Simulation summary

TiNb14Sn (space group P4/mmm)
functional: r²SCAN
density of states at the Fermi level: 1.18 per eV per atom